Calculated properties

- CaGeS₂ in Pm: DD-PBE0 computed E_gap 1.01 eV
- titanium molybdenum silicide Ti₃MoSi₂ in Fmm2, under uniaxial strain of +2% in the [010] direction: r²SCAN computed E_gap 0.00 eV
- ZnCaGeH in P4/nmm, same cell size and shape as CaNiGeH: HSE computed E_gap 0.00 eV
- tin disulfide in P4₂/nmc: HSE06+D3(BJ) computed E_gap 2.13 eV; vs observed: SnS2 (CdI2 type, P-3m1): band gap = 2.21 eV (single crystal, 300 K, indirect, allowed transitions, optical absorption)